First-principles data

Task: estimate the r²SCAN result for ScZrAg6 [Pmm2].
Answer: bare plasma frequency ωpl 3.74 eV, r.m.s. Fermi speed 4.32 ×10⁵ m/s, resistivity–mean free path product (ρλ) 16.6 ×10⁻¹⁶ Ω m², ωp,min 3.21 eV, ωp,max 4.50 eV and ρ0λ along the best axis 11.9 ×10⁻¹⁶ Ω m²

Q: What does r²SCAN give for Li2Hg(HF2)F4 [C2/m]?
A: The total magnetic moment per atom is 0.00 μB/atom.

Task: estimate the r²SCAN result for Pd4As3Se5 [R3].
Answer: ΔHf -0.35 eV atom⁻¹

Q: What does r²SCAN with spin–orbit coupling give for apatite-type Ba2La3Si3O12F?
A: The spin-orbit-induced spin splitting in the valence band is 0.00 meV, the k-linear spin-splitting coefficient of the valence band is 0.00 eV Å, the SOC-induced conduction-band spin splitting is 0.00 meV and the conduction band spin splitting parameter αc is 0.00 eV Å.

Task: estimate the r²SCAN+rVV10 result for Tl2PbBr2F2 [I4/mmm].
Answer: mh* (ab plane) 0.44 mₑ

Q: What does r²SCAN+rVV10 give for Hg3In4Cl4 [Amm2]?
A: The energy separation between the two highest valence bands is 0.04 eV.

Q: What does r²SCAN give for Ni7AlGe2 [I4/mmm]?
A: The nickel 3d occupation number per atom is 8.9, the occupied Ni 3d band center relative to the Fermi level is -1.97 eV, the aluminum 3p occupation number per atom is 2.5, the occupied Al 3p band center relative to the Fermi level is -3.96 eV, the germanium 4s occupation number per atom is 1.5 and the occupied Ge 4s band center relative to the Fermi level is -9.85 eV.

Task: estimate the r²SCAN result for CaYZnAl [F-43m].
Answer: Fermi-level density of states 0.42 per eV per atom